DFT results

Task: estimate the PBEsol at r2SCAN's lattice result for a pair made of As incorporated on the Ge sublattice and interstitial H in rutile germanium dioxide (defect charge 0, C1 point symmetry).
Answer: bond length r(H–O) in the defect centre 1.006 Å and H···A distance (A = nearest acceptor faced by the defect H, here O) 1.825 Å

Q: What does r2SCAN meta-GGA give for a pair made of a Sn vacancy and interstitial H in alpha-tin monoxide in #129 (defect charge -1, near-Cs geometry, strictly C1)?
A: The bond length r(H–O) in the defect centre is 0.972 Å, the H···A distance (A = nearest acceptor faced by the defect H, here O) is 2.349 Å and the total magnetic moment (spin contribution) is 0 μB.

Task: estimate the PBEsol at r2SCAN's lattice result for a pair made of interstitial H and an O interstitial in hexagonal lanthanum oxide in #164 (net charge +1, oxygen site of coordination number 6, defect symmetry C1).
Answer: bond length r(H–O) in the defect centre 0.992 Å, H···A distance (A = nearest acceptor faced by the defect H, here O) 1.997 Å and d(O–O) at the defect 1.458 Å

Q: What does HSE06 at r2SCAN's lattice give for Al on Sc's site next to interstitial H in cubic Sc2O3 in Ia-3 (charge +1, C1 symmetry)?
A: The bond length r(H–O) in the defect centre is 0.986 Å, the H···A distance (A = nearest acceptor faced by the defect H, here O) is 1.751 Å and the mean separation of the defect's aluminum atom from 2 neighbouring oxygen atoms is 1.915 Å.